DFT results

| Compound | Symmetry | System | Theory | Remark | Result |
|---|---|---|---|---|---|
| WMoSe4 | Cc | 2D slab, 1 layer | PBE+D3(BJ) | - | directionally averaged hole effective mass (harmonic mean) 0.546 mₑ |
| InGa3AlP5 | R3m | - | r2SCAN | - | directionally averaged hole effective mass (harmonic mean) 0.317 mₑ |
| Mo4SSe7 | Cm | 2D slab, 2 layers | r2SCAN+rVV10 | - | directionally averaged hole effective mass (harmonic mean) 1.313 mₑ |
| Ga5P4As | Cm | - | GLLB-SC | - | directionally averaged hole effective mass (harmonic mean) 0.222 mₑ |
| GaTeCl | Pnnm | 2D slab, 2 layers | LDA | - | directionally averaged hole effective mass (harmonic mean) 0.281 mₑ |
| CaCdC2O6 | R-3 | - | PBEsol+D3 | - | directionally averaged hole effective mass (harmonic mean) 1.862 mₑ |
| P2Se3 | C2/m | - | PBEsol+D3(BJ) | doubtful: the gap is so narrow that the bands may be inverted | directionally averaged hole effective mass (harmonic mean) 0.179 mₑ |
| Sr2LaRuO6 | R-3 | - | PBEsol | doubtful: the gap is so narrow that the bands may be inverted | directionally averaged hole effective mass (harmonic mean) 3.456 mₑ |
| Mg2Zn2SnGe3O12 | R3 | - | PBEsol | doubtful | directionally averaged hole effective mass (harmonic mean) 2.622 mₑ |
| Cd2AlGa3S8 | C2 | - | PBEsol | - | directionally averaged hole effective mass (harmonic mean) 0.469 mₑ; alloy formation enthalpy from the I-4 parent compounds CdGa2S4 and CdAl2S4 0.349 meV atom⁻¹ |
| Ba2CaPbTi4O12 | I4/mmm | - | LDA+U | doubtful | directionally averaged hole effective mass (harmonic mean) 1.214 mₑ |
| Hf2ZrS2Se4 | Cm | sheet, 2 layers | r2SCAN+D3(BJ) | - | directionally averaged hole effective mass (harmonic mean) 0.226 mₑ |
| Sc3In2GaN6 | P3m1 | - | r2SCAN | - | directionally averaged hole effective mass (harmonic mean) 0.624 mₑ |
| HfZrVTiO8 | Cmm2 | - | PBEsol+U | doubtful | directionally averaged hole effective mass (harmonic mean) 2.166 mₑ |
| Sc3AlIn2N6 | C2/m | - | r2SCAN | - | directionally averaged hole effective mass (harmonic mean) 0.691 mₑ; alloy formation enthalpy from the C2/m parent compounds ScInN2 and ScAlN2 15.74 meV atom⁻¹ |
| Na3BSe2S | Cc | - | LDA | - | directionally averaged hole effective mass (harmonic mean) 1.513 mₑ; alloy formation enthalpy from the C2/c parent compounds Na3BS3 and Na3BSe3 2.306 meV atom⁻¹ |
| Sb2Se3 | Pnma | 2D slab, 2 layers | LDA | - | directionally averaged hole effective mass (harmonic mean) 0.716 mₑ |
| SnGeSi2O8 | P1 | - | LAK | doubtful | directionally averaged hole effective mass (harmonic mean) 3.284 mₑ |
| spinel Hf3N4 | - | - | vdW-DF-C09 | - | directionally averaged hole effective mass (harmonic mean) 0.624 mₑ |
| Nowotny–Juza LiZnP | - | - | PBEsol+D3(BJ) | - | directionally averaged hole effective mass (harmonic mean) 0.222 mₑ |
| HgMg4ZnS4Se2 | Cm | - | r2SCAN+D4 | - | directionally averaged hole effective mass (harmonic mean) 0.623 mₑ |
| WMoO4 | Cm | - | PBE+D3(BJ) | - | directionally averaged hole effective mass (harmonic mean) 0.479 mₑ; Voigt–Reuss–Hill shear modulus 57.95 GPa; Hill-averaged Young's modulus 147.4 GPa; Poisson's ratio (Voigt–Reuss–Hill average) 0.272 |
| HfZr2Se6 | R-3 | - | r2SCAN+D3(BJ) | - | directionally averaged hole effective mass (harmonic mean) 0.547 mₑ |
| CdMg2ZnS3Se | Cm | - | WC | - | directionally averaged hole effective mass (harmonic mean) 0.483 mₑ; alloy formation enthalpy from the R3m parent compounds CdZn3S3Se and CdMg3S3Se 2.120 meV atom⁻¹ |
| Sc2AlN3 | C2/m | - | PBE | - | directionally averaged hole effective mass (harmonic mean) 0.425 mₑ; Voigt–Reuss–Hill shear modulus 145.7 GPa; Hill-averaged Young's modulus 354.8 GPa; ω_max(Γ) of the simulation cell 668.0 cm⁻¹ |
| PbTiCl6 | R3 | - | PBE+D3(BJ) | - | directionally averaged hole effective mass (harmonic mean) 1.845 mₑ |
| Bi2Sb2S3Te3 | Cm | - | PBE+D3(BJ) | - | directionally averaged hole effective mass (harmonic mean) 0.199 mₑ |
| Pb2AlTaO6 | Fm-3m | - | PBEsol | - | directionally averaged hole effective mass (harmonic mean) 0.431 mₑ; Voigt–Reuss–Hill shear modulus 97.74 GPa; Hill-averaged Young's modulus 250.0 GPa; C11 297.7 GPa; C12 133.8 GPa; C44 110.0 GPa |
| Cd4S3Se | P3m1 | - | PBEsol | - | directionally averaged hole effective mass (harmonic mean) 0.278 mₑ |
| CsK2RbI2Br2 | I-4m2 | - | PBE | doubtful | directionally averaged hole effective mass (harmonic mean) 1.134 mₑ |
| InGa3Se2S2 | P3m1 | - | PBEsol+D3(BJ) | - | directionally averaged hole effective mass (harmonic mean) 0.265 mₑ |
| ZnCd3Te3Se | R3m | - | LDA | - | directionally averaged hole effective mass (harmonic mean) 0.137 mₑ; Voigt–Reuss–Hill shear modulus 17.58 GPa; Hill-averaged Young's modulus 47.31 GPa; ω_max(Γ) of the simulation cell 189.6 cm⁻¹; alloy formation enthalpy from the P-43m parent compounds ZnCd3Te4 and ZnCd3Se4 11.73 meV atom⁻¹ |